Calculated properties

CCSD(T)//PBE0-D3(BJ) gives the gas-phase reaction Co(acac)(C2H4)2 → Co(acac)(C2H4) + C2H4 (acac: acetylacetonato) (remark: a ground state's spin is unsure) a bond dissociation enthalpy at 298 K of 60.5 kJ/mol. CCSD(T)//PBE0-D3(BJ) gives the gas-phase reaction Fe(MeCp)2 → Fe(MeCp) + MeCp (remark: not checked against measurements; a ground state's spin is unsure; a large T1 diagnostic) a bond dissociation enthalpy at 298 K of 492.1 kJ/mol. PBE0-D3(BJ) gives the gas-phase reaction Hf(OMe)4(NH2Me) → Hf(OMe)4 + MeNH2 (remark: not checked against measurements) a bond dissociation enthalpy at 298 K of 65.6 kJ/mol and a reaction entropy at 298 K and 1 bar of 144 J/(mol K). ωB97M-V//PBE0-D3(BJ) gives the gas-phase reaction CH3F → CH3 + F a bond dissociation enthalpy at 298 K of 461.4 kJ/mol, a Gibbs energy of reaction at 298 K and 1 bar of 422 kJ/mol, a Gibbs energy of reaction at 500 K and 1 bar of 395 kJ/mol and a Gibbs energy of reaction at 700 K and 1 bar of 366 kJ/mol.